Pca2₁ ZrO2 with 6.25% Y on cation sites, compensated by vacancies on 1.56% of O sites, ε = +1% (biaxial), (111) film, Zr30Y2O63 SQS supercell, uniform P reversal along the tetragonal-mediated path by r²SCAN+rVV10 => mean travel of the anions relative to the cations 0.508 Å, effective charge of an anion over its travel -1.97 e